First-principles data

At the vdW-DF2 level, the point defect Pd_Co in inverse Heusler CoFe2Ge (1 in every 8 substituted) shows a substitution energy of 0.30 eV.
According to vdW-DF2, the point defect P_Te (site 2 of 4) in TiHfSe2Te2 (P3m1) (1 in every 12 substituted) (remark: doubtful: it includes the strain energy of another functional's geometry) has a substitution energy of 0.71 eV.
According to PET-OMat-S+D3(BJ) (machine-learned potential), the (11-20) surface of KInSbH (R3m) (11.3 Å film) has a surface energy of 0.46 J/m².
At the HSE06 level, InMg2N(11-20) (P6_3/mmc) (4.8 Å slab) shows a density of states within about 0.2 eV of the Fermi level of 0.409 states/eV per atom.